Calculated properties

Task: estimate the EAM (force field) result for rhombohedral Ag (silver) in R-3m (-1.5% uniaxial strain along [1-100]).
Answer: strain energy 1.238 meV per atom and applied uniaxial stress (σ > 0 for tension) -1.532 GPa

Q: What does PET-OMAD-S (machine-learned potential) give for rhombohedral HfN4Ti2Zr in R3m (+3% biaxial strain in the (0001) plane, other dimensions held)?
A: The strain energy is 31.62 meV per atom and the mean in-plane stress (negative in compression) is 15.19 GPa.

Task: estimate the PET-OMat-S (machine-learned potential) result for rhombohedral Ga2SeTe in R-3m (-2% biaxial strain in the (11-20) plane).
Answer: strain energy 3.989 meV per atom and mean in-plane stress (negative in compression) -1.382 GPa

Q: What does DFT (PBE) give for orthorhombic AlAsInSb in Pmm2 (+1.5% biaxial strain in the (100) plane)?
A: The strain energy is 3.648 meV per atom and the mean in-plane stress (negative in compression) is 1.362 GPa.

Task: estimate the DFT (PBE) result for tetragonal Al2AsSb in P-4m2 (+2% biaxial strain in the (001) plane).
Answer: strain energy 5.742 meV per atom and mean in-plane stress (negative in compression) 1.702 GPa

Q: What does MACE-MPA-0 (machine-learned potential) give for Lu4CoSn8 in Pmm2 (+1% biaxial strain in the (001) plane, other dimensions held)?
A: The strain energy is 2.241 meV per atom and the mean in-plane stress (negative in compression) is 1.452 GPa.

Task: estimate the rigid-ion Morse (force field) result for layered alpha-lithium aluminate (-2.4% biaxial strain in the (0001) plane).
Answer: strain energy 15.91 meV per atom and mean in-plane stress (negative in compression) -13.94 GPa

Task: estimate the PBE+D3(BJ) result for rhombohedral AlAsGaSb in R3m (-1.5% biaxial strain in the (0001) plane) (remark: doubtful: it includes the strain energy of another functional's geometry).
Answer: strain energy 8.633 meV per atom

Q: What does DFT (PBE) give for orthorhombic O6Pb2SnTi in Pmm2 (+4.5% shear strain between [100] and [010])?
A: The strain energy is 7.290 meV per atom and the tangential stress is 3.484 GPa.

Task: estimate the SevenNet-0 (machine-learned potential) result for Ge2InSbTe5 in Cm (+1.5% biaxial strain in the (100) plane).
Answer: strain energy 2.649 meV per atom and mean in-plane stress (negative in compression) 0.835 GPa

Q: What does PET-OMat-S+D3(BJ) (machine-learned potential) give for monoclinic Al3As2In3P4 in Cm (+1.6% biaxial strain in the (010) plane, other dimensions held)?
A: The strain energy is 6.193 meV per atom and the mean in-plane stress (negative in compression) is 2.542 GPa.

Task: estimate the SevenNet-l3i5 (machine-learned potential) result for tetragonal Fe6MnPdPt2 in P4mm (+1% uniaxial strain along [001], other dimensions held) (remark: doubtful: it relaxed to a cell whose proportions differ from the given one's by over 8%).
Answer: strain energy 1.086 meV per atom and applied uniaxial stress (σ > 0 for tension) 2.695 GPa